Simulation summary

Formula  Space group  Case  measured  Method  Electron work function [eV]
tetragonal In$_8$Al(100)  I4/mmm  10.1 Å film  -  DFT (r2SCAN)  3.9
CaAu2Al  Pnma  (100) surface, 7.5 Å film  -  r²SCAN+SOC  4.2
C49 TiSi2  Cmcm  (110) surface, 13.6 Å film  TiSi2 (Fddd): work function = 4 eV (approximate mid-value of reported values)  hybrid DFT (HSE06)  3.3
Mn$_3$Sb  -  film with its surfaces parallel to the (111) planes, about 9 Å thick, with Fe for the outermost Mn  -  DFT-PBEsol  4.4
rhombohedral In$_5$Sn(10$\bar{1}$0)  R32  8.2 Å film  -  HSEsol  4.0
tetragonal Ti$_2$TaFe(110)  P4/mmm  10.5 Å film  -  BEEF-vdW  4.4
orthorhombic Y$_3$GeTe$_2$(100)  Immm  8.4 Å film  -  r²SCAN+SOC  3.3
tetragonal PtAu$_3$(100)  I4/mmm  10.3 Å film  -  DFT (LDA)  5.7